DFT results

With r2SCAN+rVV10, we obtain for the reaction Ge-Ge + NH3 → Ge-NH2 + H-Ge of one molecule with one Ge-Ge bond in non-crystalline GeSe (at one 2.5 Å bond picked for a low transition state, with the attacked Ge bonded to 4 Ge, and the leaving Ge to 3 Se and 1 Ge at angles of 92°, 93° and 148° to the bond, at the transition state) (remark: a learned potential made the glass; a higher saddle may lie on the way) a partial charge of the attacked germanium from Bader analysis of 0.54 e, a Bader charge on the leaving Ge atom of 0.86 e, a net Bader charge on the reacting molecule's N of -1.31 e and a Bader charge q(H) of the transferred atom of 0.00 e.
With r2SCAN+rVV10, we obtain for the reaction Ge-S + NH3 → Ge-NH2 + H-S of one molecule with one Ge-S bond in non-crystalline GeS₂ (at one 2.42 Å bond picked for a low product, with the attacked Ge bonded to 2 S, and the leaving S to 2 Ge at an angle of 89° to the bond, with the molecule beside it, before it reacts) (remark: a learned potential made the glass) a partial charge of the attacked germanium from Bader analysis of 0.97 e, a Bader charge on the leaving S atom of -0.77 e, a net Bader charge on the reacting molecule's N of -1.30 e and a Bader charge q(H) of the transferred atom of 0.46 e.